Computed values

amorphous indium gallium oxide with an atomic In:Ga ratio of 1:2, O atom (bonded to 3 Ga; 3.06 Å from the defect) at interstitial H (charge -1; as a hydroxyl; nearest metals Ga at 2.5 Å, In at 2.7 Å, Ga at 2.8 Å, Ga at 3.0 Å and In at 3.1 Å) by LAK on r2SCAN geometries (remark: such values missed their lab check; a learned potential made the glass; metals trap two of the electrons, and in HSE06 such forms are almost never as stable as charge +1) → electric quadrupole coupling constant C_Q of the O-17 nucleus 5.20 MHz
amorphous gallium zinc oxide with an atomic Ga:Zn ratio of 2:1, O atom (bonded to 3 Ga and 1 Zn; 3.51 Å from the defect) at an O vacancy holding two H (charge 0; as two H on metals; the missing O was bonded to 2 Ga and 1 Zn; nearest metals Ga at 1.7 Å, Zn at 1.8 Å, Ga at 2.1 Å, Ga at 3.0 Å and Ga at 3.3 Å) by r2SCAN (remark: such values missed their lab check; a learned potential made the glass) → electric quadrupole coupling constant C_Q of the O-17 nucleus 2.58 MHz, EFG asymmetry parameter η 0.79
amorphous indium gallium oxide with an atomic In:Ga ratio of 2:1, O atom (bonded to 1 In and 2 Ga at 1.86 to 2.15 Å) (the lower in coupling of 2 such), defect-free, quenched sample 4 by r2SCAN (remark: such values missed their lab check; a learned potential made the glass) → electric quadrupole coupling constant C_Q of the O-17 nucleus 5.87 MHz, EFG asymmetry parameter η 0.32
amorphous 3:1:2 indium-gallium-zinc oxide, O atom (bonded to 2 In, 1 Ga and 1 Zn; 2.67 Å from the defect) at interstitial H (charge -1; as H on metal; nearest metals In at 1.8 Å, Zn at 2.0 Å, Ga at 2.7 Å, In at 2.8 Å and Zn at 2.9 Å) by LAK on r2SCAN geometries (remark: such values missed their lab check; a learned potential made the glass; usually not the lowest form at this charge; includes a lasting rearrangement of the glass) → electric quadrupole coupling constant C_Q of the O-17 nucleus -3.12 MHz